Calculated properties

In experiments on ZnS (F-43m), the band gap is 3.6 eV (sphalerite, at Γ).
Task: estimate the LDA result for zinc-blende ZnS.
Answer: theoretical band gap 2.36 eV

Task: estimate the CHGNet 0.3.0 (machine-learned potential) result for BST50 (BaSrTi2O6) [#225] (+2.4% biaxial strain parallel to (110)).
Answer: V/N 13.1 Å³/atom

Task: estimate the PBE result for Ga4Ni9Mn3 [#123].
Answer: largest local magnetic moment (spin contribution) 3.390 Bohr magnetons

Q: What does SevenNet-l3i5 (machine-learned potential) give for Ga3ScCu4O8 [#164]?
A: The Voigt–Reuss–Hill shear modulus is 50.72 GPa, the aggregate Young's modulus Y (VRH) is 136.8 GPa, the second-order elastic constant C11 is 201.0 GPa, the second-order elastic constant C12 is 84.38 GPa, the second-order elastic constant C13 is 109.7 GPa and the second-order elastic constant C33 is 446.9 GPa.

Q: What does LDA give for HfTiI8 [P2]?
A: The orientationally averaged effective hole mass (harmonic average) is 0.540 m_e.

Task: estimate the PBE result for RuTiCN [P3m1].
Answer: theoretical band gap 0.00 eV

Q: What does PBEsol give for RuNbN2 [#174] (P = 1.5 GPa)?
A: The theoretical band gap is 0.00 eV.

Q: What does PET-OMAD-S+D3(BJ) (machine-learned potential) give for AlGa2PAs2 [#119]?
A: The second-order elastic constant C44 is 50.29 GPa.